Calculated properties

Calculations on a (110) slab of SrS (about 8 Å thick) with optB88-vdW yield a calculated band-gap energy of 2.14 eV.